DFT results

According to HSE06, Sr₂Cu₃O₅ (#65) (-0.8% uniaxial strain along [100]) has a volume of 13.2 Å³ per atom.